First-principles data

compound	symmetry	system	theory	calculated band gap Eg [eV]	experimental value
rhombohedral Bi₂Se₃	R-3m	+1% uniaxial strain along [11-20]	HSE06+D3	0.90	unstrained Bi2Se3 (R-3m): band gap 0.3 eV (298 K)
CaPS₃	R-3	+1.5% uniaxial strain along [1-100]	MS0	3.47	-